DFT results

[r²SCAN shifted to the HSE06 gap] O₂Rb₂Zn (P2₁/c, no. 14): threshold energy for direct absorption of 1 per micrometer = 3.05 eV, calculated absorption onset relative to the band gap = 0.10 eV, threshold energy for direct absorption of 10 per micrometer = 4.60 eV, direct optical absorption coefficient α at λ = 589 nm = 0.00 per μm, theoretical maximum power conversion efficiency of a 0.5 μm thick solar cell from direct absorption = 4.0 %
[HSE06] Ag₅Br₄F (R3m, no. 160): calculated min. direct gap = 1.25 eV, calculated SOC-corrected band gap = 1.17 eV